Computed values

| compound | symmetry | functional | remark | result |
|---|---|---|---|---|
| Sc$_3$Te | Cmcm | SevenNet-l3i5 (machine-learned potential) | - | Voigt–Reuss–Hill shear modulus 21.85 GPa; modulus of elasticity (Hill average) 59.21 GPa; ν$_{VRH}$ 0.355; aggregate compressional wave velocity V$_P$ 4.642 km s⁻¹; aggregate shear-wave velocity V$_S$ 2.202 km s⁻¹; Debye temperature from elastic constants 255.1 K |
| W$_4$Mn$_5$Cr$_3$Ge$_2$Si$_2$ | Fmm2 | MACE-MPA-0 (machine-learned potential) | - | Voigt–Reuss–Hill shear modulus 79.86 GPa; modulus of elasticity (Hill average) 207.9 GPa; maximum zone-centre vibrational frequency of the computational cell 265.0 1/cm; formation energy referenced to the P4/mmm phases of W$_2$Mn$_4$GeSi and W$_2$Cr$_4$GeSi 1.943 meV atom⁻¹; ν$_{VRH}$ 0.302; aggregate compressional wave velocity V$_P$ 5.032 km s⁻¹ |
| Al3GaP3Sb | Amm2 | GFN1-xTB (tight binding) | - | Voigt–Reuss–Hill shear modulus 32.54 GPa; modulus of elasticity (Hill average) 84.46 GPa; maximum zone-centre vibrational frequency of the computational cell 383.7 1/cm; ν$_{VRH}$ 0.298; H$_V$ (empirical estimate) 4.914 GPa; aggregate compressional wave velocity V$_P$ 5.787 km s⁻¹ |
| PbSn4SeTe4 | I4/mmm | SevenNet-0 (machine-learned potential) | - | Voigt–Reuss–Hill shear modulus 20.43 GPa; modulus of elasticity (Hill average) 51.83 GPa; C11 65.14 GPa; C12 40.00 GPa; C13 5.85 GPa; C33 102.2 GPa |
| Cs$_3$Bi$_3$S$_3$Te$_2$Se | Cm | DFT-r2SCAN | - | Voigt–Reuss–Hill shear modulus 17.30 GPa; modulus of elasticity (Hill average) 43.87 GPa; formation energy referenced to the R3m phases of CsBiSTe and CsBiSSe 5.915 meV atom⁻¹; ν$_{VRH}$ 0.268; aggregate compressional wave velocity V$_P$ 3.069 km s⁻¹; aggregate shear-wave velocity V$_S$ 1.728 km s⁻¹ |
| MnPt2Cu6 | C2/m | SevenNet-0 (machine-learned potential) | not the ground state | Voigt–Reuss–Hill shear modulus 36.29 GPa; modulus of elasticity (Hill average) 98.72 GPa; ν$_{VRH}$ 0.360; aggregate compressional wave velocity V$_P$ 3.757 km s⁻¹; aggregate shear-wave velocity V$_S$ 1.757 km s⁻¹; Debye temperature from elastic constants 250.7 K |
| ordered ZrIn$_{0.5}$Al$_{0.5}$ | P4/mmm | PET-OMAD-S (machine-learned potential) | - | Voigt–Reuss–Hill shear modulus 55.43 GPa; modulus of elasticity (Hill average) 141.1 GPa; C11 164.9 GPa; C12 69.94 GPa; C13 75.36 GPa; C33 159.7 GPa |
| ordered In$_{0.25}$Al$_{0.75}$As$_{0.75}$Sb$_{0.25}$ | R3m | PET-OMAD-S (machine-learned potential) | - | Voigt–Reuss–Hill shear modulus 28.78 GPa; modulus of elasticity (Hill average) 74.10 GPa; C11 100.4 GPa; C12 38.35 GPa; C13 32.97 GPa; C33 113.7 GPa |
| ordered Al$_{0.5}$In$_{0.25}$Ga$_{0.25}$Te$_{0.5}$Se$_{0.5}$ | Pm | PET-MAD-S 1.6+D3(BJ) (machine-learned potential) | - | Voigt–Reuss–Hill shear modulus 16.35 GPa; modulus of elasticity (Hill average) 40.82 GPa; maximum zone-centre vibrational frequency of the computational cell 382.0 1/cm; formation energy referenced to the R3m phases of In$_3$GaTe$_2$Se$_2$ and Al$_3$GaTe$_2$Se$_2$ -6.456 meV atom⁻¹; ν$_{VRH}$ 0.248 |
| ScBi$_3$S$_6$ | P2$_1$/m | PET-OMAD-S+D3(BJ) (machine-learned potential) | - | Voigt–Reuss–Hill shear modulus 14.56 GPa; modulus of elasticity (Hill average) 40.35 GPa; ν$_{VRH}$ 0.386; aggregate compressional wave velocity V$_P$ 3.498 km s⁻¹; aggregate shear-wave velocity V$_S$ 1.508 km s⁻¹; Debye temperature from elastic constants 179.9 K |
| Ti$_2$TaBi | P4/mmm | PET-OMAD-S (machine-learned potential) | - | Voigt–Reuss–Hill shear modulus 39.61 GPa; modulus of elasticity (Hill average) 106.4 GPa; C11 155.1 GPa; C12 111.0 GPa; C13 79.98 GPa; C33 167.9 GPa |
| MgZnSn2P4O16 | C2/m | MACE-MPA-0 (machine-learned potential) | - | Voigt–Reuss–Hill shear modulus 49.95 GPa; modulus of elasticity (Hill average) 120.2 GPa; maximum zone-centre vibrational frequency of the computational cell 1148 1/cm; formation energy referenced to the C2/m phases of MgSnP$_2$O$_8$ and ZnSnP$_2$O$_8$ 1.308 meV atom⁻¹; ν$_{VRH}$ 0.204; aggregate compressional wave velocity V$_P$ 5.779 km s⁻¹ |
| InGaAlN$_3$ | Cc | DFT-PBEsol | - | Voigt–Reuss–Hill shear modulus 89.84 GPa; modulus of elasticity (Hill average) 230.0 GPa; ν$_{VRH}$ 0.280; H$_V$ (empirical estimate) 13.57 GPa |
| Y5PtZn4 | P4/mmm | PET-OMat-S (machine-learned potential) | - | Voigt–Reuss–Hill shear modulus 34.00 GPa; modulus of elasticity (Hill average) 86.66 GPa; C11 103.5 GPa; C12 47.70 GPa; C13 44.34 GPa; C33 97.21 GPa |
| MnFe2Si | Fm-3m | PET-OMat-S (machine-learned potential) | - | Voigt–Reuss–Hill shear modulus 127.1 GPa; modulus of elasticity (Hill average) 330.0 GPa; C11 384.2 GPa; C12 215.6 GPa; C44 167.3 GPa; ν$_{VRH}$ 0.298 |
| Cs$_2$RbMg$_{12}$As$_9$ | Cmmm | SevenNet-0 (machine-learned potential) | - | Voigt–Reuss–Hill shear modulus 11.72 GPa; modulus of elasticity (Hill average) 29.88 GPa; maximum zone-centre vibrational frequency of the computational cell 309.8 1/cm; formation energy referenced to the P4/mmm phases of CsMg$_4$As$_3$ and RbMg$_4$As$_3$ 0.327 meV atom⁻¹; ν$_{VRH}$ 0.275; aggregate compressional wave velocity V$_P$ 3.356 km s⁻¹ |
| ordered CsRbTe$_{0.5}$Se$_{0.5}$ | Imma | SevenNet-0 (machine-learned potential) | - | Voigt–Reuss–Hill shear modulus 4.45 GPa; modulus of elasticity (Hill average) 11.80 GPa; maximum zone-centre vibrational frequency of the computational cell 77.69 1/cm; formation energy referenced to the P4/nmm phases of CsRbTe and CsRbSe 7.071 meV atom⁻¹; ν$_{VRH}$ 0.326; aggregate compressional wave velocity V$_P$ 2.247 km s⁻¹ |
| RbLiSnCl$_6$ | P312 | DFT-PBEsol | - | Voigt–Reuss–Hill shear modulus 6.23 GPa; modulus of elasticity (Hill average) 16.26 GPa; C11 26.01 GPa; C12 10.72 GPa; C13 9.32 GPa |
| Ag$_5$Cu$_3$ | R3m | EAM (force field) | - | Voigt–Reuss–Hill shear modulus 41.54 GPa; modulus of elasticity (Hill average) 112.5 GPa; C11 211.7 GPa; C12 104.5 GPa; C13 83.98 GPa; C33 192.3 GPa |
| Sr$_2$NF | Fd$\bar{3}$m | SevenNet-l3i5 (machine-learned potential) | - | Voigt–Reuss–Hill shear modulus 32.45 GPa; modulus of elasticity (Hill average) 80.76 GPa; C11 88.82 GPa; C12 34.53 GPa; C44 36.57 GPa; ν$_{VRH}$ 0.244 |
| ordered Mg$_{0.5}$Cd$_{0.5}$SnF$_6$ | I4/mmm | PET-MAD-S 1.6+D3(BJ) (machine-learned potential) | - | Voigt–Reuss–Hill shear modulus 19.01 GPa; modulus of elasticity (Hill average) 50.86 GPa; maximum zone-centre vibrational frequency of the computational cell 706.8 1/cm; ν$_{VRH}$ 0.337 |
| La$_3$Bi$_2$S | P$\bar{3}$m1 | MACE-MPA-0 (machine-learned potential) | - | Voigt–Reuss–Hill shear modulus 27.43 GPa; modulus of elasticity (Hill average) 69.69 GPa; C11 82.14 GPa; C12 30.67 GPa; C13 38.33 GPa; C33 76.57 GPa |
| L12 Pd$_3$Cu | - | PET-OMAD-S (machine-learned potential) | - | Voigt–Reuss–Hill shear modulus 48.31 GPa; modulus of elasticity (Hill average) 133.0 GPa; C11 212.3 GPa; C12 163.8 GPa; C44 76.39 GPa; ν$_{VRH}$ 0.377 |
| ZrTiTaGe2 | Cmmm | PET-OMat-S (machine-learned potential) | - | Voigt–Reuss–Hill shear modulus 87.26 GPa; modulus of elasticity (Hill average) 218.2 GPa; maximum zone-centre vibrational frequency of the computational cell 300.5 1/cm; formation energy referenced to the P4/mbm phases of Ti$_2$TaGe$_2$ and Zr$_2$TaGe$_2$ 18.76 meV atom⁻¹; ν$_{VRH}$ 0.250; aggregate compressional wave velocity V$_P$ 5.441 km s⁻¹ |